Crystal, Symmetry, System, Functional, Remark, Result
Cu2In2S3Se, "C2, No. 5", -, DFT-PBEsol, -, lowest optical phonon at the zone centre (negative if imaginary) 66.47 cm⁻¹
GaAlNP, "P3m1, No. 156", -, PET-OMAD-S (machine-learned potential), -, elastic constant C44 46.92 GPa
AlB4P5, "R3m, No. 160", -, DFT-PBEsol, -, volume 13.0 Å³ per atom
ordered Si2.25Ge0.75N4, "P1, No. 1", "(100) biaxial strain, ε = -1%", DFT-r2SCAN, -, volume 10.8 Å³ per atom
TiWCo6, "P4/mmm, No. 123", "(001) biaxial strain, ε = +1.5%", DFT-PBE, -, "density of states within about 0.2 eV of the Fermi level 1.009 states/eV per atom; energy relative to the unstrained cell 5.867 meV/atom; mean in-plane stress, positive in tension 5.406 GPa"
CaAl2HfO6, P4/mmm, on the lattice of SrAl2HfO6, DFT-PBEsol, doubtful, hole mass (harmonic mean over directions) 0.819 m_e
RuRhAl2, "Pm, No. 6", -, SCAN, -, density of states within about 0.4 eV of the Fermi level 0.312 states/eV per atom
Fe5Co2PtNi2, "P4/mmm, No. 123", -, DFT-PBEsol, -, energy of formation 0.02 eV per atom
ordered Ga1.5Al0.5O3, "Cm, No. 8", "-1.5% (001) biaxial strain, out-of-plane dimension fixed", DFT (LDA), -, hole mass (harmonic mean over directions) 2.815 m_e
Na3SbO3, "I-43m, No. 217", -, HSE06@PBE, -, calculated band gap 4.07 eV
Pb3GeSe4, -, two-dimensional structure, HSE06@PBE, -, calculated smallest direct gap 1.475 eV
Ga2AlSbAs2, "Imm2, No. 44", -, DFT-PBE, doubtful: the gap is so narrow that the bands may be inverted, hole mass (harmonic mean over directions) 0.054 m_e